compound; symmetry; case; method; theoretical widest gap near the Fermi level [eV]; theoretical gap between filled and empty levels [eV]
AgBC4N4; P-43m; Cl substituting for N, 1 in 16; HSE06; 2.504; 2.504